Computed values

compound & space group & method & result \\
\hline
monoclinic SrCF & C2/m & HSE06 & calculated E_gap 5.0 eV \\
tetragonal In5IrHf & P4/mmm & r2SCAN+D3(BJ)+SOC & ΔHf -0.2 eV/atom \\